Calculated properties

According to r2SCAN with half a core hole, an O atom (neighbours Ga at 1.91 Å (which has 3 O), Zn at 1.96 Å (4 O), Zn at 2.02 Å (4 O), Zn at 2.05 Å (4 O); 2.48 Å from the defect) at an O vacancy (charge 0; the missing O was bonded to 1 In, 1 Ga and 2 Zn; nearest metals Ga at 1.5 Å, In at 2.0 Å, Zn at 2.1 Å, Zn at 2.8 Å and Zn at 2.9 Å) in In-Ga-Zn oxide (amorphous, 5:1:6 metal atomic ratio) (broadened by 1 eV, energy scale aligned to the experimental peak of ZnO) (remark: not checked against measurements; a learned potential made the glass) has a cross section at the 1st of 2 maxima in the O K-edge NEXAFS spectrum of 1.35 Mb and a cross section at the 2nd of 2 maxima in the O K-edge NEXAFS of 0.47 Mb.
According to r2SCAN, O at the coincidence interface of Rh(111) with O-terminated α-quartz SiO2(0001) (areal solute density 1/0.81 nm⁻², commensurate 13:4 surface cells, θ = 13.9°, ε(SiO2) = -1.5%, -1.5%) (remark: this method missed its lab check; an idealized interface, with no sites tried inside the SiO2; the host has moments that may be an artifact; the fracture surfaces are metastable; the bare oxygen-rich face may have a lower form) has a Rice-Wang change in work of separation per solute atom, solute on the Rh fracture surface (negative if embrittling) of -1.13 eV and a change in ideal work of separation per area, solute remaining on the Rh surface of -0.22 J/m2.
According to PBEsol ΔSCF on r2SCAN geometries, a defect pair of nitrogen incorporated on the oxygen sublattice and an interstitial hydrogen atom in monoclinic ZrO2 (#14) (charge 0, on the O site with 3 Zr at 2.05 to 2.16 Å, atom: N with 1 H at 1.03 Å, 3 Zr at 2.13 to 2.22 Å and 3 O at 2.60 to 2.76 Å, part of the defect) (remark: such values missed their lab check) has a N 1s core-level binding energy shift relative to substitutional N on the O site in charge state -1 of 0.84 eV.
According to ωB97M-V//ωB97X-D3(BJ), the gas-phase ion-pair formation e⁻ + NiMe → Ni⁺ + CH3⁻ + e⁻ (remark: not checked against measurements; the double hybrid and the other functionals disagree) has a thermochemical threshold at 0 K of 10.07 eV.
According to transition-state theory on optB88-vdW//r2SCAN+rVV10, (cyclopentadienyl)trimethoxohafnium adsorbed on a full inhibitor layer of acetic acid (bound by AcOH + OH* → C2H3O2* + H2O; 3.4 per nm²) on OH-terminated amorphous SiO2 (4.1 OH nm⁻²) (1.45 nm² of surface per supercell) (remark: not checked against measurements; one patch of a glass that a learned potential made; the slab has a lower form; with estimated vibrations) has a log10 of the first-order rate constant for molecular desorption in s⁻¹ at 150 °C of 11.7.
At the RPBE//r2SCAN+rVV10 level, the etch step *RuO2 + *O → RuO3(g) (the Ru is an adatom, and takes O from the terrace) on (0001) surface of ruthenium carrying 1.0 O per nm² on the terrace (periodic surface cell, 1.01 nm² in area) (remark: not checked against measurements; a higher saddle may lie on the way; its electronic state is in doubt) shows an energy barrier of 1.07 eV, a reverse barrier from the adsorbed products of 0.03 eV and an overall activation energy with desorption included, taken as the largest climb from any state to a later one of 3.76 eV.
At the TASK on r2SCAN+rVV10 geometries level, a RhAl(001)/BaTiO3(001)/RhAl(001) capacitor (P4mm film, Rh-terminated electrodes) under short-circuit boundary conditions (16 cation planes thick, ending in TiO2 below and BaO above, CsCl-type RhAl strained to fit the film, abrupt single-domain model, polarized toward the top interface) (remark: not checked against measurements; the electrode is strained by up to 5.7%) shows an E_z in the film (+z along the out-of-plane polarization) of 0.2 MV/cm.
According to PBE0-D3(BJ)//ωB97X-D3(BJ), gaseous Fe(CO)3(NMe3) (name: tricarbonyl(trimethylamine)iron) (remark: not checked against measurements) has a vertical ionization energy of 6.84 eV, a VEA of 0.20 eV, an AEA of 0.71 eV and a VDE of the anion of 1.21 eV.
At the transition-state theory on r2SCAN+rVV10 level, the reaction Ru(dmbd)(CO)3 → C9H9O3Ru* + H* (by C-H scission; Ru(dmbd)(CO)3 = tricarbonyl(2,3-dimethylbutadiene)ruthenium) on bare W(110) (1.13 nm² cell, gas at 10 Pa) (remark: this method missed its lab check on sticking probabilities; with estimated vibrations) shows a k_B T² d ln k/dT for the reaction from the adsorbed state at 250 °C of 0.84 eV, a base-10 logarithm of the Arrhenius A factor for reaction from the adsorbed precursor state in s⁻¹ at 250 °C of 13.0, a log10 k_fwd (k_fwd in s⁻¹, adsorbed reactant) at 250 °C of 4.9, a log10 of the rate constant of the reverse reaction in s⁻¹ at 250 °C of 2.8 and a log10 of the reaction probability at 250 °C of 0.0.
At the LAK level, LiMg2Tl (#225) (DFT-r2SCAN optimised crystal structure) (remark: the lattice has imaginary phonons at 295 K in one or more functionals) shows a v_F (Fermi-surface average) of 8.72 ×10⁵ m/s.
According to r2SCAN with semicore states, an In atom (bonded to 6 O at 2.07 to 2.42 Å) in amorphous phase of InGaZnO4 (270 K/ps quench) (quenched sample no. 3, free of defects) (remark: such values missed their lab check, which had only other elements; a learned potential made the glass) has an indium-115 quadrupolar coupling C_Q of 243 MHz.
At the r2SCAN+rVV10 on rescaled rev-vdW-DF2 geometries level, Mo in place of one Si atom in the top plane of the Ru/Si-terminated CsCl-type RuSi(110) surface (remark: the same calculation in rev-vdW-DF2 missed its lab check on pure metals) shows a Mo_Si defect formation energy with chemical potentials from solid Mo and solid Si of 1.97 eV and a segregation energy ΔE_seg referenced to a like site 4.2 Å beneath the surface (negative values favour this site) of -0.33 eV.
At the rev-vdW-DF2//r2SCAN+rVV10 level, Sn(NMe2)4 adsorbed on chlorinated rutile TiO2(110), with 2.6 terminal Cl and 2.6 bridging Cl per nm² (coverage 0.87 per nm², intact) (remark: not checked against measurements; the gap nearly closes, so it's sensitive to the cell and method; depends on the slab's thickness; a bond of the surface opens) shows an adsorption energy, negative when adsorption is favourable of -1.11 eV.
At the DD-RSH-CAM level, carbon incorporated on the nitrogen sublattice in ordered In0.125Al0.875N (#8) (ordered-alloy cell, site 2a, Al coordination number 4, mean interatomic distance to these Al atoms 1.92 Å) (remark: this method missed its lab check on levels) shows a free-to-bound emission linewidth at 300 K (electron capture in charge state 0) of 0.61 eV.
At the PBEsol level, LaPdIn2 (#63) (r2SCAN-optimized geometry with lattice parameters a < c < b) shows a ρλ along the a axis at constant λ of 18.0 ×10⁻¹⁶ Ω m², a ρλ along the b axis at constant λ of 16.2 ×10⁻¹⁶ Ω m², a c-axis ρ₀λ figure of merit in the constant-mean-free-path approximation of 17.0 ×10⁻¹⁶ Ω m² and a ρλ (constant λ, from direction-averaged σ) of 17.0 ×10⁻¹⁶ Ω m².
At the r2SCAN+rVV10//rev-vdW-DF2 level, SiI2OC(CH3)(CHC(CH3)(O)) on the Si-terminated PtSi(011) surface (b < a < c) (remark: the same calculation in rev-vdW-DF2 missed its lab check) shows a ΔE_f (references: CH4(g), H2O(g), SiH4(g), HI(g), H2(g)) of 0.38 eV.
At the r2SCAN level, a free-standing (0001) slab, 0.44 nm thick, of NbSi2 (#180) (2-layer slab) shows a g(E_F), electronic density of states per atom at the Fermi level of 0.519 states/(eV atom).
At the r2SCAN level, an In atom (bonded to 5 O; 2.54 Å from the defect) at an O vacancy holding two H (charge +2; as one H on metal and a hydroxyl; the missing O was bonded to 3 In and 1 Zn; nearest metals Zn at 2.1 Å, In at 2.1 Å, In at 2.2 Å, In at 2.7 Å and Zn at 2.8 Å) in amorphous InZnO_x (In/Zn = 1/3) (remark: not checked against measurements; a learned potential made the glass; without the cell's charged background, about 0.2 eV higher per unit of positive charge; with the core hole its sign may differ) shows an initial-state chemical shift of the In 1s binding energy from its mean in the defect-free film of 0.20 eV and a ΔE_B(In 1s, initial state) with respect to the same site in the defect-free cell of 0.06 eV.
At the PBE0-D3(BJ)//ωB97X-D3(BJ) level, H-atom loss on electron ionization of gaseous CF3CHO (products: CF3CO⁺ + H + 2 e⁻) (parent molecule: trifluoroacetaldehyde) shows a thermochemical threshold at 0 K of 12.50 eV.
According to r2SCAN+rVV10, Ta(NMe2)5 adsorbed on Si(100)-(2×1), with one H on each dimer atom (coverage 0.85 per nm², intact) (remark: not checked against measurements) has an adsorption energy, negative when adsorption is favourable of -0.78 eV.
At the r2SCAN level, BaPd4B (#62) (r2SCAN-relaxed structure, b < a < c) shows a Sharvin conductance per unit area through the (001) plane of 0.157 ×10¹⁵ S/m², a Sharvin conductance per unit area through the (100) plane of 0.338 ×10¹⁵ S/m², a Sharvin conductance per unit area through the (010) plane of 0.232 ×10¹⁵ S/m², a Sharvin conductance per unit area through the (110) plane of 0.277 ×10¹⁵ S/m², a Sharvin conductance per unit area through the (101) plane of 0.308 ×10¹⁵ S/m² and a Sharvin conductance per unit area through the (011) plane of 0.222 ×10¹⁵ S/m².
At the ωB97X-D3(BJ) level, the transition state of the gas-phase silylation Rh(acac)(cod) + Si2H6 → Rh(SiH3)(cod) + SiH3OC(CH3)(CHC(CH3)(O)) (singlet path, step 2 of 2; acac: acetylacetonate, cod: 1,5-cyclooctadiene) shows a scissile Rh–O bond distance of 2.25 angstrom, a Rh-O Mayer bond order (bond broken by the reaction) of 0.36, a length of the silicon–silicon bond that breaks during the reaction of 3.07 angstrom, a MBO of the breaking Si–Si bond of 0.10, a distance between the Rh and Si atoms that become bonded in the reaction of 2.29 angstrom and a bond order (Mayer) of the Rh–Si bond formed on going from reactants to products of 0.92.
At the rev-vdW-DF2//r2SCAN+rVV10 level, the reaction ZrCl3* + F* + SiCl4(g) → ZrCl4* + SiFCl3(g) at a top Zr atom (originally bonded to 6 F) on β-ZrF4(100) (1.54 nm² cell) (remark: not checked against measurements; a state may be metastable) shows a ligand uptake energy (negative = exothermic) of 0.28 eV.
According to r2SCAN+rVV10, MoO2Cl2 adsorbed on a full inhibitor layer of butylphosphonic acid (bound by BuPO3H2 + OH* → PC4H10O3* + H2O; 3.3 per nm²) on OH-terminated amorphous HfO2 (6.7 OH nm⁻²) (1.19 nm² of surface per supercell) (remark: not checked against measurements; includes a rearrangement of the surface; one patch of a glass that a learned potential made; the reference layer relaxed to a lower form) has an energy of molecular adsorption, with negative values meaning bound of -0.76 eV.
According to r2SCAN-D4//PBE0-D3(BJ), the gas-phase reaction Ru(hfac)2 + H2O → Ru(OH)(hfac) + Hhfac (hfac: hexafluoroacetylacetonato) (remark: not checked against measurements; the saddle lies below the separated products; a lower saddle may have been missed; the barrier from the reactants' complex may be much higher) has a Δ‡H (one step, 298 K, from separated reactants) of 101.0 kJ/mol.
At the PBEsol+SOC + Landauer transport level, the bcc Mo(110) / fcc Ir(111) junction (listed from the bottom up, matched at 11:12 surface cells, strained by up to 1.8%, each crystal's close-packed rows turned from the last one's by 13°) (remark: the same calculation in r2SCAN missed its lab check; an idealized interface) shows a specific resistance (resistance × area) of 0.961 fΩ m², an average reflection probability R for electrons incident from the lower Mo side of 49.2 %, an average electron reflection coefficient, incident from the top Ir of 66.7 % and a conductance per area from the Landauer formula of 0.6027 ×10¹⁵ S/m².
According to r2SCAN+rVV10, initially clean RuAl(110) after adsorption of 1.0 Cl atoms per nm² (periodic surface cell, 1.00 nm² in area) (remark: from a provisional projection; r2SCAN+rVV10's magnetism here may be an artefact) has a mean Cl-Ru ICOHP (added Cl bonded to 1 Al and 2 Ru) of -1.66 eV, a mean Cl-Ru bond order ICOBI (added Cl bonded to 1 Al and 2 Ru) of 0.25, a mean Cl-Al ICOHP (added Cl bonded to 1 Al and 2 Ru) of -3.78 eV and a mean Cl-Al bond order ICOBI (added Cl bonded to 1 Al and 2 Ru) of 0.45.
At the PBEsol level, a (001) superlattice of perovskite SrTiO3 and CaTiO3 (1 and 1 cation planes in turn, stress-free, space group Pmc21) (remark: not checked against measurements) shows a lowest zone-centre optical mode frequency (40-atom cell, LO–TO splitting neglected) of 66 1/cm and a maximum zone-center optical frequency ω_max for the 40-atom cell excluding LO-TO splitting of 811 1/cm.
At the scalar-relativistic PBE0 level, an isolated pair of neutral Nb and Pt atoms (lowest electronic state found, classical scattering by the repulsive part of the potential, by centre-of-mass energy) (remark: not checked against measurements) shows a momentum transfer cross-section σ_mt at a collision energy of 100 eV of 4.93 Å², a momentum transfer cross-section σ_mt at a collision energy of 300 eV of 3.33 Å², a momentum transfer cross-section σ_mt at a collision energy of 1000 eV of 1.98 Å² and a momentum transfer cross-section σ_mt at a collision energy of 3000 eV of 1.11 Å².
At the rev-vdW-DF2//r2SCAN+rVV10 level, MoCl5 adsorbed on a full inhibitor layer of 1-octanethiol (bound by OctSH → C8H17S* + ½ H2; 5.9 per nm²) on clean Mo(110) (1.54 nm² of surface per supercell) (remark: not checked against measurements; the adsorbed precursor is ionized, so this holds only at about one per cell) shows an energy of molecular adsorption, with negative values meaning bound of -1.01 eV.
At the ωB97M(2)//PBE0-D3(BJ) level, the gas-phase reaction P(NMe2)3 → PH(NMe2)2 + MeN=CH2 (remark: not checked against measurements) shows a ΔH‡ (298 K), one step of 271.7 kJ/mol.
According to optB88-vdW//rev-vdW-DF2, the loss of one Cl atom from adsorbed SiClCH3 to the Ni(111) surface, leaving SiCH3* and Cl* (remark: not checked against measurements) has a reaction energy E_rxn, non-interacting separate adsorbates of -0.44 eV.